Computed values

We ran EAM (force field) on the (0001) Pd₃Ag surface (#194) (6.9 Å thick film) and found that its surface formation energy is 1.35 J/m2.

We ran PBEsol+D3 on Li₆SnSi₂F₁₈ (#143) (remark: doubtful: it includes the strain energy of another functional's geometry) and found that its formation energy per atom is -3.03 eV atom⁻¹.

We ran PBEsol on a Cl_O center in La₃SnO (#166) (1 in every 7 substituted) and found that its substitutional energy is 3.65 eV.

We ran PET-MAD-S 1.6 (machine-learned potential) on the (100) Pd₇CuP₂ surface (#139) (5.8 Å thick film) and found that its surface formation energy is 1.37 J/m2.

When Ti₂TaMo₆ (#12) is calculated with EAM (force field), the G_VRH is 93.15 GPa, the Young's modulus (Voigt–Reuss–Hill average) is 243.2 GPa, the polycrystalline Poisson's ratio ν (Hill average) is 0.306, the isotropic aggregate VP is 5.857 km s⁻¹, the isotropic aggregate VS is 3.099 km s⁻¹ and the elastic-constant Debye temperature TD is 407.4 K.

We ran HSE06 on ordered CdS₀.₅Se₀.₅ (#8) and found that its computed widest gap in the density of states around EF is 1.772 eV and its computed E_LUMO − E_HOMO is 1.772 eV.

When MnCoSe₂ (#115) is calculated with LDA (remark: doubtful: it includes the strain energy of another functional's geometry), the formation energy per atom is -0.24 eV atom⁻¹.

We ran r2SCAN+D3(BJ) on LiTlCl₄ (#12) (remark: doubtful) and found that its mh* (harmonic average over directions) is 2.905 m0.

When CsNaPH (#156) is calculated with MACE-MPA-0 (machine-learned potential), the K0 is 16 GPa.

When TaMoReS₆ (#8) is calculated with LDA, the electron effective mass m* is 0.88 m0.

When the (010) Cd₂HgSSe₂ surface (#36) (7.4 Å thick film) is calculated with sX-LDA, the electron affinity is 4.62 eV.

We ran PBEsol on the (010) ordered Sc₀.₆Ga₀.₄N surface (#71) (8.9 Å thick film) and found that its ionization potential is 4.17 eV.

We ran MACE-MPA-0 (machine-learned potential) on Sr₃SiS (#74) and found that its K0 is 29 GPa.

We ran MACE-MPA-0 (machine-learned potential) on Ti₃InO (#63) and found that its G_VRH is 56.93 GPa, its Young's modulus (Voigt–Reuss–Hill average) is 148.7 GPa, its highest phonon frequency at q = 0 for the cell used in the calculation is 448.8 cm^-1, its polycrystalline Poisson's ratio ν (Hill average) is 0.306, its isotropic aggregate VP is 5.755 km s⁻¹ and its isotropic aggregate VS is 3.043 km s⁻¹.

We ran AM05 on TiV₂MoSi₂ (#6) and found that its computed bandgap is 0.00 eV.

We ran HSE06 on the (001) PdAgF₄ surface (#14) (11.2 Å thick film) and found that its electron affinity is 7.10 eV.

When a Ba_Cs center (8-fold site) in Cs₃MnH₅ (#140) (1 in every 12 substituted) is calculated with r2SCAN+rVV10, the substitutional energy is -0.25 eV.

We ran MACE-MPA-0 (machine-learned potential) on MoRh8 (I4/mmm) and found that its cell volume per atom is 14.4 Å³/atom.

We ran rVV10 on a two-dimensional crystal of ordered InSe₀.₇₅S₀.₂₅ (#10) (2-layer) and found that its electron affinity is 4.97 eV.

When CrFePt6 (P4/mmm) is calculated with MS-B86bl, the density of states within about 0.4 eV of the Fermi energy is 0.967 states/eV per atom, the spin polarisation in the vicinity of the Fermi level is 24.11 % and the maximum site-projected spin moment is 3.466 Bohr magnetons.

We ran vdW-DF3-opt1 on the (101̄0) Sc₃CoAl₃Sn₂ surface (#189) (6.0 Å thick film) and found that its electron work function is 4.13 eV.

When a C_Si center (next to 8 Mo and 2 Si) in pentamolybdenum trisilicide (Mo₅Si₃) (#15) (1 in every 12 substituted) is calculated with PBEsol, the substitutional energy is 3.06 eV.

When Ni substituting for Zn in chalcopyrite ZnSnAs2 (I-42d) (1 in 8) is calculated with r2SCAN+rVV10 (remark: doubtful: the moment doesn't fit the electron count, so bands are partly filled on this k-mesh), the net μ_spin per cell is 1.185 Bohr magnetons and the maximum site-projected spin moment is 0.709 Bohr magnetons.

We ran r2SCAN on the (001) HfAg surface (#129) (6.5 Å thick film) and found that its density of states within about 0.2 eV of the Fermi energy is 1.799 states/eV per atom.